DFT results

[BEEF-vdW on rev-vdW-DF2 geometries] clean rutile TiO2(110), ordered monolayer of the phosphonic acid C12H11O3P (R-PO(OH)2 → RPO3H* + H*, R = biphenyl-4-yl, H* on a surface anion), coverage 5.23 molecules nm⁻², 2 per surface cell (remark: this kind of calculation missed its lab check; sensitive to the slab's thickness; such changes were mostly too negative; not every molecule is bonded to the surface; protons moved, so the layer isn't quite the equation's product): change in work function on coating (the step in the vacuum level, with no band bending) = -1.74 eV
[rev-vdW-DF2] bare Ni(111), ordered monolayer of the alkyne C12H5F17 (R-C≡CH → RCC* + ½ H2, R = 1H,1H,2H,2H-perfluorodecyl), 2.75 molecules per nm², 1 per cell (remark: this kind of calculation missed its lab check; such changes were mostly too negative): change in work function on coating = 0.15 eV
[rev-vdW-DF2] bare (110) surface of NiAl, ordered monolayer of the phosphonic acid C7H9O3P (R-PO(OH)2 → RPO3H* + ½ H2, R = benzyl), coverage 4.33 molecules nm⁻², 2 per surface cell (remark: this kind of calculation missed its lab check; such changes were mostly too negative): change in work function on coating = -1.66 eV
[BEEF-vdW on rev-vdW-DF2 geometries] bare monoclinic ZrO2(001), ordered monolayer of the thiol C8H18S (R-SH → RS* + H*, R = octyl, H* on a surface anion), 2.48 molecules per nm², 2 per cell (remark: this kind of calculation missed its lab check; such changes were mostly too negative; the surface may rebuild to a lower form; includes a rearrangement of the surface): change in work function on coating (the step in the vacuum level, with no band bending) = -0.61 eV
[BEEF-vdW on rev-vdW-DF2 geometries] bare Pt(111), ordered monolayer of the phosphonic acid C12H27O3P (R-PO(OH)2 → RPO3* + H2, R = dodecyl), 5 molecules per nm², 1 per cell (remark: this kind of calculation missed its lab check; such changes were mostly too negative): change in work function on coating = -1.54 eV
[r2SCAN+rVV10 on rev-vdW-DF2 geometries] bare RuAl(110), ordered monolayer of the sulfonic acid C18H38O3S (R-SO3H → RSO3* + ½ H2, R = octadecyl), 3.19 molecules per nm², 2 per cell (remark: this kind of calculation missed its lab check; r2SCAN+rVV10's magnetism here may be an artefact; such changes were mostly too negative): change in work function on coating = -0.97 eV
[r2SCAN+rVV10 on rev-vdW-DF2 geometries] clean Ag(111), ordered monolayer of the sulfonic acid C6H6O3S (R-SO3H → RSO3* + ½ H2, R = phenyl), coverage 3.97 molecules nm⁻², 2 per surface cell (remark: this kind of calculation missed its lab check; such changes were mostly too negative): change in work function on coating = -1.08 eV
[r2SCAN+rVV10 on rev-vdW-DF2 geometries] bare (100) surface of ZrN, ordered monolayer of the carboxylic acid C13H26O2 (R-COOH → RCOO* + ½ H2, R = dodecyl), coverage 3.18 molecules nm⁻², 1 per surface cell (remark: this kind of calculation missed its lab check; such changes were mostly too negative): change in work function on coating = 0.19 eV
[BEEF-vdW on rev-vdW-DF2 geometries] clean Cu(110), ordered monolayer of the thiol C12H26S (R-SH → RS* + ½ H2, R = dodecyl), coverage 4.46 molecules nm⁻², 2 per surface cell (remark: this kind of calculation missed its lab check; without the metal adatoms that real thiolates bind; such changes were mostly too negative; a thicker slab binds a little more weakly): change in work function on coating = -0.57 eV
[BEEF-vdW on rev-vdW-DF2 geometries] bare Nb(110), ordered monolayer of the carboxylic acid C5H10O2 (R-COOH → RCOO* + ½ H2, R = butyl), 4.34 molecules per nm², 1 per cell (remark: this kind of calculation missed its lab check; such changes were mostly too negative; a carboxylate has bent over, and binds through its carbon too): change in work function on coating = -1.08 eV
[optB88-vdW on rev-vdW-DF2 geometries] bare tetragonal SrTiO3(001), SrO-ended, ordered monolayer of the amine C6H7N (R-NH2 → RNH2*, R = phenyl), coverage 2.2 molecules nm⁻², 2 per surface cell (remark: this kind of calculation missed its lab check; such changes were mostly too negative; protons moved, so the layer isn't quite the equation's product): change in work function on coating (the step in the vacuum level, with no band bending) = 0.95 eV
[rev-vdW-DF2] bare (110) surface of RuO2, ordered monolayer of the thiol C12H26S (R-SH → RS* + H*, R = dodecyl, H* on a surface anion), coverage 3.4 molecules nm⁻², 2 per surface cell (remark: this kind of calculation missed its lab check; r2SCAN+rVV10's magnetism here may be an artefact; such changes were mostly too negative; without spin, though the layer may be magnetic): change in work function on coating = -0.89 eV
[BEEF-vdW on rev-vdW-DF2 geometries] Si(110) surface whose outermost atoms are each bonded to one terminal H, ordered monolayer of the alkene C10H20 (Si-H* + R-CH=CH2 → Si-CH2CH2R*, R = octyl), coverage 4.79 molecules nm⁻², 2 per surface cell (remark: this kind of calculation missed its lab check; such changes were mostly too negative): change in work function on coating (the step in the vacuum level, with no band bending) = -0.73 eV
[rev-vdW-DF2] clean Al(111), ordered monolayer of the phosphonic acid C8H19O3P (R-PO(OH)2 → RPO3H* + ½ H2, R = octyl), coverage 3.63 molecules nm⁻², 1 per surface cell (remark: this kind of calculation missed its lab check; such changes were mostly too negative; a thicker slab binds a little more weakly): change in work function on coating = -1.71 eV
[optB88-vdW on rev-vdW-DF2 geometries] bare Ru(10-10), ordered monolayer of the thiol C12H26S (R-SH → RS* + ½ H2, R = dodecyl), 3.49 molecules per nm², 2 per cell (remark: this kind of calculation missed its lab check; such changes were mostly too negative; noisy by about 0.05 eV): change in work function on coating = -1.38 eV
[r2SCAN+rVV10 on rev-vdW-DF2 geometries] adsorbate-free wurtzite-structure ZnO(10-10), ordered monolayer of the carboxylic acid C12H25NO2 (R-COOH → RCOO* + H*, R = 11-aminoundecyl, H* on a surface anion), coverage 3.98 molecules nm⁻², 2 per surface cell (remark: this kind of calculation missed its lab check; such changes were mostly too negative): change in work function on coating (the step in the vacuum level, with no band bending) = -1.82 eV